Fe₂Cs₃Cl₈ (space group C2/m)
functional: r2SCAN+U+rVV10
mean Bader basin volume V_Bader of Cs: 37.9 Å³
mean Bader basin volume V_Bader of Fe: 12.1 Å³
mean Bader basin volume V_Bader of Cl: 34.8 Å³

MnTi₄P₆O₂₄ (space group R3̄)
functional: r2SCAN+U
mean Bader basin volume V_Bader of Mn: 11.8 Å³
mean Bader basin volume V_Bader of Ti: 6.7 Å³
mean Bader basin volume V_Bader of P: 2.8 Å³
mean Bader basin volume V_Bader of O: 15.8 Å³

PbPtCa (space group Pnma)
functional: r²SCAN
mean Bader basin volume V_Bader of Ca: 14.1 Å³
mean Bader basin volume V_Bader of Pt: 30.3 Å³
mean Bader basin volume V_Bader of Pb: 26.3 Å³

Cr₄V₃Nb (space group P4/mmm)
functional: r²SCAN
mean Bader basin volume V_Bader of Nb: 15.9 Å³
mean Bader basin volume V_Bader of V: 11.8 Å³
mean Bader basin volume V_Bader of Cr: 14.1 Å³

Nb3Ru3Pd2 (space group Pmmm)
functional: r²SCAN
mean Bader basin volume V_Bader of Nb: 13.3 Å³
mean Bader basin volume V_Bader of Ru: 16.4 Å³
mean Bader basin volume V_Bader of Pd: 16.7 Å³

Ga₈In₃Ag₃ (space group Immm)
functional: r²SCAN
mean Bader basin volume V_Bader of Ag: 19.3 Å³
mean Bader basin volume V_Bader of In: 22.7 Å³
mean Bader basin volume V_Bader of Ga: 18.5 Å³

CrW₅V₂ (space group Pbam)
functional: r²SCAN
mean Bader basin volume V_Bader of V: 10.3 Å³
mean Bader basin volume V_Bader of W: 17.0 Å³
mean Bader basin volume V_Bader of Cr: 12.3 Å³

IrCa₆Sr₂ (space group Fm3̄m)
functional: r²SCAN
mean Bader basin volume V_Bader of Sr: 37.0 Å³
mean Bader basin volume V_Bader of Ca: 38.1 Å³
mean Bader basin volume V_Bader of Ir: 71.7 Å³

YPd2Ga5 (space group Immm)
functional: r²SCAN
mean Bader basin volume V_Bader of Y: 16.9 Å³
mean Bader basin volume V_Bader of Pd: 20.9 Å³
mean Bader basin volume V_Bader of Ga: 16.5 Å³

ZnCa₂Ge (space group P2₁/m)
functional: r²SCAN
mean Bader basin volume V_Bader of Ca: 15.7 Å³
mean Bader basin volume V_Bader of Zn: 30.2 Å³
mean Bader basin volume V_Bader of Ge: 38.3 Å³

V₂AlSr₃O₉ (space group P3̄m1)
functional: r2SCAN+U
mean Bader basin volume V_Bader of Sr: 14.7 Å³
mean Bader basin volume V_Bader of Al: 3.2 Å³
mean Bader basin volume V_Bader of V: 6.3 Å³
mean Bader basin volume V_Bader of O: 11.8 Å³

VNi₂AgSe₄ (space group P4̄2m)
functional: r²SCAN
mean Bader basin volume V_Bader of Ag: 23.2 Å³
mean Bader basin volume V_Bader of Ni: 14.1 Å³
mean Bader basin volume V_Bader of V: 10.3 Å³
mean Bader basin volume V_Bader of Se: 30.6 Å³

Al₂Pd₄LaCa (space group P6̄m2)
functional: r²SCAN
mean Bader basin volume V_Bader of Ca: 13.8 Å³
mean Bader basin volume V_Bader of La: 22.3 Å³
mean Bader basin volume V_Bader of Pd: 25.8 Å³
mean Bader basin volume V_Bader of Al: 11.1 Å³

Pd₆Ca₂BAs (space group Pmmn)
functional: r²SCAN
mean Bader basin volume V_Bader of Ca: 13.6 Å³
mean Bader basin volume V_Bader of Pd: 20.5 Å³
mean Bader basin volume V_Bader of B: 6.2 Å³
mean Bader basin volume V_Bader of As: 19.5 Å³

Sn₃Au₄CuSr₂ (space group P4̄m2)
functional: r²SCAN
mean Bader basin volume V_Bader of Sr: 20.0 Å³
mean Bader basin volume V_Bader of Cu: 16.9 Å³
mean Bader basin volume V_Bader of Au: 27.8 Å³
mean Bader basin volume V_Bader of Sn: 23.5 Å³

AuYO₂ (space group R3̄m)
functional: r²SCAN
mean Bader basin volume V_Bader of Y: 12.7 Å³
mean Bader basin volume V_Bader of Au: 25.8 Å³
mean Bader basin volume V_Bader of O: 13.7 Å³

C₁₈H₁₀ClN₃O₃ (space group P1̄)
functional: r2SCAN+rVV10
mean Bader basin volume V_Bader of C: 9.4 Å³
mean Bader basin volume V_Bader of H: 6.1 Å³
mean Bader basin volume V_Bader of O: 15.3 Å³
mean Bader basin volume V_Bader of N: 19.9 Å³
mean Bader basin volume V_Bader of Cl: 29.5 Å³

ZrHfY₂As₄ (space group P2/m)
functional: r²SCAN
mean Bader basin volume V_Bader of Y: 15.3 Å³
mean Bader basin volume V_Bader of Hf: 14.6 Å³
mean Bader basin volume V_Bader of Zr: 14.7 Å³
mean Bader basin volume V_Bader of As: 29.1 Å³

Zn₂Ag₃Ba₂ (space group C2/m)
functional: r²SCAN
mean Bader basin volume V_Bader of Ba: 29.0 Å³
mean Bader basin volume V_Bader of Ag: 27.0 Å³
mean Bader basin volume V_Bader of Zn: 23.8 Å³

Ni₂MnP (space group Pnma)
functional: r²SCAN
mean Bader basin volume V_Bader of Mn: 10.8 Å³
mean Bader basin volume V_Bader of Ni: 11.3 Å³
mean Bader basin volume V_Bader of P: 13.5 Å³

PbCaRb₂F₆ (space group Fm3̄m)
functional: r²SCAN
mean Bader basin volume V_Bader of Rb: 28.6 Å³
mean Bader basin volume V_Bader of Ca: 11.2 Å³
mean Bader basin volume V_Bader of Pb: 20.7 Å³
mean Bader basin volume V_Bader of F: 18.1 Å³

Y2Ni16Ga (space group R3m)
functional: r²SCAN
mean Bader basin volume V_Bader of Y: 13.9 Å³
mean Bader basin volume V_Bader of Ni: 12.2 Å³
mean Bader basin volume V_Bader of Ga: 12.0 Å³

SnAu₆AgBa₂ (space group C2/m)
functional: r²SCAN
mean Bader basin volume V_Bader of Ba: 28.0 Å³
mean Bader basin volume V_Bader of Ag: 21.6 Å³
mean Bader basin volume V_Bader of Au: 26.6 Å³
mean Bader basin volume V_Bader of Sn: 24.1 Å³

SnFe₅U (space group Pnma)
functional: r²SCAN
mean Bader basin volume V_Bader of U: 20.7 Å³
mean Bader basin volume V_Bader of Fe: 13.3 Å³
mean Bader basin volume V_Bader of Sn: 20.5 Å³

Zn₆Au₅Sc (space group Immm)
functional: r²SCAN
mean Bader basin volume V_Bader of Sc: 11.0 Å³
mean Bader basin volume V_Bader of Au: 21.1 Å³
mean Bader basin volume V_Bader of Zn: 12.7 Å³

MnYBaSe₄ (space group P1̄)
functional: r2SCAN+rVV10
mean Bader basin volume V_Bader of Ba: 27.0 Å³
mean Bader basin volume V_Bader of Y: 15.6 Å³
mean Bader basin volume V_Bader of Mn: 12.9 Å³
mean Bader basin volume V_Bader of Se: 32.6 Å³

PdNiLiO₄ (space group Imma)
functional: r2SCAN+U
mean Bader basin volume V_Bader of Li: 3.2 Å³
mean Bader basin volume V_Bader of Ni: 7.6 Å³
mean Bader basin volume V_Bader of Pd: 10.8 Å³
mean Bader basin volume V_Bader of O: 12.5 Å³

SrMg10Ag2 (space group Fmmm)
functional: r²SCAN
mean Bader basin volume V_Bader of Sr: 22.3 Å³
mean Bader basin volume V_Bader of Mg: 16.0 Å³
mean Bader basin volume V_Bader of Ag: 43.6 Å³

C₅H₇N₁₁O₆ (space group P1̄)
functional: r2SCAN+rVV10
mean Bader basin volume V_Bader of C: 7.5 Å³
mean Bader basin volume V_Bader of H: 3.1 Å³
mean Bader basin volume V_Bader of O: 15.3 Å³
mean Bader basin volume V_Bader of N: 11.2 Å³

AlGa₃PtNi₃ (space group R3)
functional: r²SCAN
mean Bader basin volume V_Bader of Ni: 13.6 Å³
mean Bader basin volume V_Bader of Pt: 20.3 Å³
mean Bader basin volume V_Bader of Ga: 11.9 Å³
mean Bader basin volume V_Bader of Al: 6.3 Å³

Sr3Ce2PuN6 (space group C2/m)
functional: r²SCAN
mean Bader basin volume V_Bader of Sr: 17.5 Å³
mean Bader basin volume V_Bader of Ce: 17.1 Å³
mean Bader basin volume V_Bader of Pu: 17.3 Å³
mean Bader basin volume V_Bader of N: 16.5 Å³

LaSrBa₂S₄ (space group P2/m)
functional: r2SCAN+rVV10
mean Bader basin volume V_Bader of Ba: 27.5 Å³
mean Bader basin volume V_Bader of Sr: 19.0 Å³
mean Bader basin volume V_Bader of La: 22.7 Å³
mean Bader basin volume V_Bader of S: 33.7 Å³